Computed values

- an adlayer of NO on Mo(110), 1.12 nm² cell: rev-vdW-DF2 average binding energy per adsorbate at 14.3 per nm², with negative meaning bound -2.64 eV, average binding energy per adsorbate at 17.8 per nm², with negative meaning bound -2.14 eV
- a-In-Zn-O (cation ratio In:Zn = 1:1), O atom (bonded to 2 In and 2 Zn; 3.06 Å from the defect) at an O vacancy (charge 0; the missing O was bonded to 3 In; nearest metals In at 1.8 Å, In at 1.9 Å, In at 2.7 Å, Zn at 3.0 Å and Zn at 3.3 Å): LAK on r2SCAN geometries (remark: such values missed their lab check; a learned potential made the glass) NQCC C_Q for ¹⁷O 2.82 MHz
- gas-phase ion-pair formation e⁻ + tBuCOOH → CH3C(CH2)(CH3)C(O)OH⁺ (rearranged) + H⁻ + e⁻, parent molecule: pivalic acid: r2SCAN-D4//ωB97X-D3(BJ) (remark: not checked against measurements) reaction threshold energy from thermochemistry at 0 K 10.10 eV
- zinc-blende SiGe (F-43m), P on Si's site next to interstitial H, an ordered alloy, charge 0, C3v symmetry, local vibrational mode: the highest of 2, mainly a stretch of P-H: r²SCAN (remark: may depend on the cell's size and k-points) KE(defect H)/KE(mode) 0.98, KE(defect P)/KE(mode) 0.02, angle between ⟨111⟩ and the displacement of the defect H atom 0 °
- Ge(100) (2×1) reconstructed surface with every dimer atom capped by one H, SiH4 adsorbed, A = 1.28 nm² per cell: transition-state theory on optB88-vdW//r2SCAN+rVV10 (remark: not checked against measurements) Arrhenius desorption activation energy of the intact molecule at 250 °C 0.15 eV, log10 of the rate coefficient for molecular desorption in s⁻¹ at 150 °C 12.0, log10 of the rate coefficient for molecular desorption in s⁻¹ at 250 °C 12.3, log10 of the rate coefficient for molecular desorption in s⁻¹ at 350 °C 12.6, log10 of the rate coefficient for molecular desorption in s⁻¹ at 450 °C 12.7
- amorphous In-Ga-Zn oxide (In:Ga:Zn = 1:1:4), Zn atom (neighbours O at 1.97, 2.04 and 2.06 Å; nearest metal Zn at 2.74 Å; 1.7 Å from the defect) with the most spin in its sphere at an O vacancy (charge +1; the missing O was bonded to 1 In and 3 Zn; nearest metals Zn at 1.7 Å, Zn at 1.7 Å, Zn at 1.9 Å, In at 2.4 Å and Ga at 3.6 Å): r²SCAN (remark: not checked against measurements; a learned potential made the glass; the isotropic part lacks core polarization; this form is never the stable one in HSE06) isotropic HFCC of ⁶⁷Zn 293 MHz, smallest-magnitude principal component of the zinc-67 hyperfine interaction 285 MHz, ⁶⁷Zn hyperfine tensor eigenvalue of second-largest magnitude 286 MHz, ⁶⁷Zn HFC tensor principal value of greatest magnitude 307 MHz
- amorphous mixed oxide of indium, gallium and zinc in the atomic proportions 3:1:1, Ga atom (bonded to 5 O; 3.82 Å from the defect) at an O vacancy holding two H (charge 0; as two H on metals; the missing O was bonded to 3 In; nearest metals In at 2.0 Å, In at 2.2 Å, In at 2.5 Å, Zn at 2.6 Å and In at 3.6 Å): LAK on r2SCAN geometries (remark: such values missed their lab check; a learned potential made the glass) ⁷¹Ga quadrupole coupling C_Q (eQV_zz/h) 17.5 MHz
- gaseous HfCl2(OH)⁻, anion of: dichloro(hydroxo)hafnium: ωB97M-V//ωB97X-D3(BJ) spin degeneracy of the electronic ground state 1
- AlIr (Pm$\bar{3}$m), freestanding 0.64 nm (110) film, slab of 3 atomic layers, ordered H adlayer (7.9 atoms/nm²) on the top surface: PBEsol on rescaled r2SCAN geometries Fermi-level DOS normalized per conductor atom 0.546 states/(eV atom)
- amorphous HfO2 with 6.7 OH per nm², reaction triazole → C2H2N3* + H* (by N-H scission; triazole = 1,2,4-triazole), 1.19 nm² cell: r2SCAN+rVV10 (remark: one patch of a glass that a learned potential made) transition-state Bader charge of the reacting O atom -1.34 e, transition-state Bader charge of the reacting Hf atom 2.70 e, transition-state Bader charge of the reacting H atom 0.59 e
- diamond cubic Si, zinc substitutional (Zn$_\text{Si}$), charge 0, spin 1, about C3v symmetry, nucleus: Zn with 4 Si at 2.34 to 2.45 Å, part of the defect and with the most spin: r2SCAN on HSE06 geometries (remark: the ground state is unsure; sensitive to the k-mesh) local spin population from Voronoi analysis 0.207 electrons
- Ru replacing Al at the Σ5 (310) symmetric tilt boundary about [001] in the θ phase CuAl$_2$, 0.91 nm² per solute atom: r²SCAN (remark: not checked against measurements) E$_{seg}$ at the most stable segregation site, relative to a substitutional site in bulk CuAl$_2$ (negative if bound) -0.72 eV
- ZnMe2 adsorbed on TiN(111), with a full layer of NH in the places of the next N, 1.08 intact molecules per nm²: rev-vdW-DF2 (remark: not checked against measurements; an idealized termination) binding energy to the surface (negative if bound) -0.35 eV
- substitutional Zr at the Ni site 1.7 Å below the Ni/Si-terminated NiSi(111) surface, off-site relaxation of Zr, indices for a cell with b < a < c: r2SCAN+rVV10 on rescaled rev-vdW-DF2 geometries (remark: the same calculation in rev-vdW-DF2 missed its lab check on pure metals; a whole plane shifted sideways, so it may depend on the slab's size; metastable, as a structure with a displaced host atom lies lower; reference state: metastable, as a structure with a displaced host atom lies lower) segregation energy E$_{seg}$ with respect to the same type of site at a depth of 4.0 Å (negative if this site is favoured) -1.56 eV
- amorphous InGaZnO$_4$ with a low mass density of 4.75 g cm⁻³, O atom (bonded to 1 In, 1 Ga and 1 Zn; 2.77 Å from the defect) at interstitial H (charge -1; as H on metal; nearest metals In at 1.7 Å, Ga at 2.8 Å, Ga at 3.5 Å and Zn at 3.7 Å): HSE06 on r2SCAN geometries (remark: such values missed their lab check; a learned potential made the glass; usually not the lowest form at this charge; the sign means little, as η is near 1) NQCC C_Q for ¹⁷O 5.19 MHz
- reaction cyclo[C(CH2CH3)CH2CHCHCHCH]* → PhEt* + H* on Ru(0001), PhEt: ethylbenzene: RPBE//rev-vdW-DF2 (remark: not checked against measurements) energy of reaction with all species adsorbed separately -0.73 eV